| Formula | System | Method | Remark | Trap level E_t(+1/-1) above E_V of monoclinic HfO₂ [eV] |
|---|---|---|---|---|
| an O vacancy with added N near the interface of monoclinic HfO2(001) on amorphous SiO2 | 0.8 Å into the monoclinic HfO2 from interface 2 | HISS | one site in one model; the same calculation in HSE06 missed its lab check | 3.16 |